Calculated properties

Q: What does LAK on r²SCAN geometries give for an O atom (bonded to 1 Ga and 2 Zn; 3.26 Å from the defect) at an O vacancy holding one H (charge -1; as H on metal; the missing O was bonded to 1 In, 1 Ga and 1 Zn; nearest metals In at 2.0 Å, Zn at 2.0 Å, Ga at 2.0 Å, Ga at 3.0 Å and Zn at 3.7 Å) in low-density amorphous InGaZnO₄ (4.75 g/cm³) (remark: such values missed their lab check; a learned potential made the glass; it may ionize in a larger cell; metals trap two of the electrons, and in HSE06 such forms are almost never as stable as charge +1)?
A: The oxygen-17 quadrupolar coupling C_Q is 5.18 MHz.

Task: estimate the HSE06 on r²SCAN geometries result for an O atom (bonded to 4 In; 3.05 Å from the defect) at an O vacancy holding two H (charge 0; as two H on metals; the missing O was bonded to 4 In; nearest metals In at 2.0 Å, In at 2.2 Å, In at 2.3 Å, In at 2.6 Å and In at 3.7 Å) in non-crystalline In₂O₃ (remark: such values missed their lab check; a learned potential made the glass).
Answer: oxygen-17 quadrupolar coupling C_Q -2.16 MHz